According to RPBE//rev-vdW-DF2, the reaction CH3C(C)CO* → CH3CC* + CO* on Ru(0001) (remark: not checked against measurements) has a ΔE_rxn (species adsorbed separately) of -0.76 eV. According to RPBE//rev-vdW-DF2, the reaction CHCHCHCC* + O* → CCHCHCC* + OH* on Mo(111) (remark: not checked against measurements) has a ΔE_rxn (species adsorbed separately) of 0.44 eV.